wulfenite (PbMoO$_4$) in I4$_1$/a, tetragonal, (112) facet
functional: r²SCAN
specific surface energy: 0.34 J/m^2